Sr2Au3ZnGa4 [P-4m2, tetragonal], neutral Sr vacancy, relative to the pure elements, supercell of 40 atoms by r2SCAN+rVV10+SOC (remark: doubtful: it includes the strain energy of another functional's geometry) -> E_f 3.90 eV